Simulation summary

36H-carborundum, (0001) plane strained biaxially by -0.5% by HISS → calculated lowest direct bandgap 4.554 eV [experiment: unstrained SiC (3C, F-43m): smallest direct gap 5.8 eV (X5v-X1c critical point transition, assigned with band calculation, reflectivity)]
SiCl₄ (silicon(IV) chloride) (I4̄3m, #217), under 1.5 GPa pressure by DD-r2SCANH → calculated lowest direct bandgap 9.850 eV
C₁₅H₁₀O₂ (P1̄, #2) by r2SCAN0 → calculated lowest direct bandgap 3.250 eV
InGa₅B₂P₈ (R3m, #160), uniaxial [0001] strain of +1.6% by DFT-r2SCAN → calculated lowest direct bandgap 0.265 eV
Cs₃AlF₆ (caesium hexafluoroaluminate) (I4/m, #87) by rev-vdW-DF2 → calculated lowest direct bandgap 6.331 eV
Al₇Sb₅As₂ (R3m, #160) by DFT-HSE06 → calculated lowest direct bandgap 1.149 eV
NaSeO₂F (P2₁/m, #11) by vdW-DF-cx → calculated lowest direct bandgap 3.243 eV
Pb₇SnSe₈ (Fm3̄m, #225) by PBEsol0 → calculated lowest direct bandgap 0.844 eV
GaAl5B2N8 (P3m1) by DFT-r2SCAN → calculated lowest direct bandgap 3.777 eV
Ge2Sb4SeTe7 (Pm), +2.25% shear strain between [010] and [001] by GW (G₀W₀@HSE06) (remark: doubtful) → calculated lowest direct bandgap 0.491 eV
InGa₃Al₄N₈ (P3m1, #156), under 6 GPa pressure by DFT-HSE06 → calculated lowest direct bandgap 2.695 eV, directionally averaged hole effective mass (harmonic mean) 0.828 mₑ
ZrPt₂Se₆ (C2/m, #12), ε_biax = +2.4% in the (001) plane, all other strains zero by GW (G₀W₀@HSE06) → calculated lowest direct bandgap 1.490 eV